Formula	Symmetry	Functional	Volume [Å³/atom]
monoclinic Cu2CsGeF8	C2/m	r2SCAN meta-GGA	15.0
orthorhombic CaICl	Pnma	r2SCAN+rVV10	34.2
tetragonal PdEu2H6	I4/mmm	r2SCAN meta-GGA	10.8
rhombohedral CdMgNa2Cl6	R3	r2SCAN meta-GGA	23.4